A Ga atom (bonded to 4 O; 2.89 Å from the defect) at an O vacancy holding two H (charge +2; as one H on metal and a hydroxyl; the missing O was bonded to 2 Ga and 1 Zn; nearest metals Ga at 1.8 Å, Ga at 1.9 Å, Zn at 2.6 Å, Zn at 3.2 Å and Ga at 3.4 Å) in amorphous oxide with a metal composition of In:Ga:Zn = 1:3:6 was studied in r2SCAN meta-GGA (remark: not checked against measurements; a learned potential made the glass; without the cell's charged background, about 0.2 eV higher per unit of positive charge; with the core hole its sign may differ), where its initial-state contribution to the Ga 1s binding energy shift from the average over Ga atoms in the defect-free film equals -0.31 eV and its ΔEB(Ga 1s, initial state) with respect to the same site in the defect-free cell equals 0.22 eV. Within r2SCAN meta-GGA, a Ga atom (bonded to 4 O; 3.74 Å from the defect) at interstitial H (charge +1; as a hydroxyl; nearest metals Zn at 2.4 Å, Ga at 2.5 Å, Ga at 2.5 Å, In at 2.7 Å and In at 2.8 Å) in amorphous In-Ga-Zn oxide (In:Ga:Zn = 1:4:1) (remark: not checked against measurements; a learned potential made the glass; without the cell's charged background, about 0.2 eV higher per unit of positive charge; with the core hole its sign may differ) is found to have an initial-state contribution to the Ga 1s binding energy shift from the average over Ga atoms in the defect-free film of 0.39 eV and a ΔEB(Ga 1s, initial state) with respect to the same site in the defect-free cell of 0.09 eV.